First-principles data

When the reaction Ru(dmbd)(CO)3* → Ru(CH3C(CH2)C(CH2)CH2)(CO)3* + H* on Ru(10-15) precovered with 1.2 dmbd per nm² (1.69 nm² cell, dmbd: 2,3-dimethylbutadiene) is calculated with harmonic transition-state theory on r2SCAN+rVV10//rev-vdW-DF2 (remark: the same calculation in rev-vdW-DF2 missed its lab check on clean surfaces' barriers; may be too fast, as any rise to the separated fragments isn't counted), the log₁₀ of the reaction probability per gas-surface collision at 300 °C, without blocking by the layer is 0.0.

When the decomposition Mo((CH3)3CN)2(N(CH3)2)2(a) → Mo((CH3)3CN)2(N(CH3)2)(a) + N(CH3)2(a) on pre-covered Mo(110), 9.1 CO nm⁻² (1.75 nm² cell) is calculated with harmonic transition-state theory on rev-vdW-DF2 (remark: this method missed its lab check on clean surfaces' barriers; any barrier to entering the layer is left out; may be too fast, as any rise to the separated fragments isn't counted), the log₁₀ of the reaction probability per gas-surface collision at 300 °C, without blocking by the layer is 0.0.

When the bond-breaking step CH3OH* → CH3O* + hydrogen adatom on rhodium (211) with a preadsorbed CO density of 9.4 nm⁻² (1.07 nm² cell) is calculated with harmonic transition-state theory on RPBE//rev-vdW-DF2 (remark: the layer rearranges into a higher form than its reference, and a lower one may exist; any barrier to entering the layer is left out), the log₁₀ of the reaction probability per gas-surface collision at 300 °C, without blocking by the layer is -16.6.

We ran harmonic transition-state theory on r2SCAN+rVV10//rev-vdW-DF2 on the reaction H2O2* → OOH* + H* on Ir(111) precovered with 3.1 acac per nm² (1.61 nm² cell, acac: acetylacetonate) (remark: the same calculation in rev-vdW-DF2 missed its lab check on clean surfaces' barriers; the layer has a lower arrangement that the search missed; the search may have missed a lower arrangement of the layer; any barrier to entering the layer is left out) and found that its log₁₀ of the reaction probability per gas-surface collision at 300 °C, without blocking by the layer is -2.1.